First-principles data

PBE+D3(BJ) run on trigonal In5Ag4Au3 (P3m1, trigonal), (0001) plane strained biaxially by -0.5% finished: unit-cell edge length a = 3.071 Å, length of lattice vector c = 29.62 Å, density ρ = 10.96 g/cm3, average nearest-neighbor distance = 2.928 Å, shortest Ag–neighbor distance in the first coordination shell = 2.834 Å, distance from silver to the furthest atom in its first coordination sphere = 3.071 Å
PET-OMat-S (machine-learned potential) run on orthorhombic TaNbTi2Si8 (Pmm2, orthorhombic) finished: lowest zone-centre optic mode frequency (negative when imaginary) = 65.40 cm-1
DFT-PBE run on orthorhombic HgNaHBr2 (Pmmm, orthorhombic), at a pressure of 5 GPa finished: unit-cell edge length a = 3.582 Å, b lattice parameter = 3.694 Å, length of lattice vector c = 7.892 Å, density ρ = 6.112 g/cm3, average nearest-neighbor distance = 2.504 Å, mean distance d_avg of the 2 nearest atoms from the Hg site = 1.791 Å
DFT-r2SCAN run on tetragonal Zr4HfO10 (I4/m, tetragonal) (remark: without LO-TO splitting) finished: highest phonon wavenumber at q = 0 (without LO–TO splitting) = 668 cm-1
revTPSS run on orthorhombic VNbO4 (Cmmm, orthorhombic), uniaxial strain ε = +0.75% along [001] finished: density of states N(E) averaged over approximately E_F ± 0.2 eV = 0.497 states/eV per atom, spin polarisation in the vicinity of the Fermi level = 90.14 %, highest spin magnetic moment among all atomic sites = 1.686 μB
DFT-PBEsol run on trigonal InGaYN3 (P3m1, trigonal) finished: effective mass of electrons = 0.15 mₑ
PET-OMAD-S (machine-learned potential) run on GeSi9C2 (Cm), +3% biaxial strain in the (010) plane, other dimensions held finished: E_strain = 24.15 meV per atom, average in-plane stress (σ_xx + σ_yy)/2 (tensile > 0) = 7.333 GPa
EAM (force field) run on hcp Ag (P63/mmc), -3% biaxial strain in the (0001) plane finished: E_strain = 22.08 meV per atom, average in-plane stress (σ_xx + σ_yy)/2 (tensile > 0) = -7.457 GPa
DFT-PBEsol run on monoclinic AgCrO2 (silver chromium dioxide) (C2/m, monoclinic), (010) plane strained biaxially by -1.5% finished: unit-cell edge length a = 4.908 Å, b lattice parameter = 3.001 Å, length of lattice vector c = 6.335 Å, density ρ = 7.041 g/cm3, average nearest-neighbor distance = 1.982 Å, shortest Cr–neighbor distance in the first coordination shell = 1.956 Å; vs observed: unstrained AgCrO2 (R-3m): density 6850 kg/m³
PBE+U run on PbMn3SnO9 (Cc) finished: net spin moment = 0.50 μ_B/atom
DFT-PBE run on rhombohedral Mn3MgNa2O8 (R-3m, rhombohedral) finished: volume = 11.2 Å³ per atom
DFT-PBE run on zinc-blende mercuric selenide (F-43m, cubic), (001) plane strained biaxially by +1.5% finished: E_strain = 1.430 meV per atom, average in-plane stress (σ_xx + σ_yy)/2 (tensile > 0) = 0.501 GPa